| Formula | Symmetry | Method | Result |
|---|---|---|---|
| Ir<sub>2</sub>KGeP | I4mm | r²SCAN | first-neighbor distance r(Ir–P) 2.31 Å; first-neighbor distance r(Ir–Ge) 2.48 Å; first-neighbor distance r(K–P) 3.46 Å |
| GdLiRb<sub>2</sub>F<sub>6</sub> | Fm-3m | r²SCAN | formation energy per atom -3.55 eV atom⁻¹ |
| PuCa<sub>2</sub>LiO<sub>6</sub> | P2<sub>1</sub>/c | r²SCAN | conduction-band density-of-states effective mass 4.2 m_e; effective density of states in the conduction band at 300 K 2.2e+20 per cm³; E(next same-spin CB) − E(lowest CB) 0.00 eV; ΔE from CBM to opposite-spin CBM 0.15 eV; hole effective mass m<sub>p</sub>* 2.3 m_e; hole DOS effective mass 2.0 m_e |
| Al<sub>6</sub>Ni | Cmcm | r²SCAN | nickel 3d density of states at the Fermi energy per eV per nickel atom 0.47; aluminum 3p density of states at the Fermi energy per eV per aluminum atom 0.22 |
| K2ThI6 | P-31m | HSE06 | computed electronic band gap 4.26 eV |
| ZnPd<sub>3</sub>Ca<sub>4</sub> | I4/mcm | r²SCAN | formation energy per atom -0.57 eV atom⁻¹ |
| Ga<sub>3</sub>AuAg<sub>4</sub> | I4/mmm | r²SCAN | interband ε<sub>2</sub> at 3 eV 5.0; interband ε<sub>2</sub> at 5 eV 4.8 |
| InPt<sub>9</sub>Ta<sub>2</sub> | P4/mmm | r²SCAN | volume-normalized absorption cross section of a small nanosphere in water (400–700 nm) 7.1 μm²/μm³; volume-normalized absorption cross section of a small nanosphere in water (700–1350 nm) 2.8 μm²/μm³ |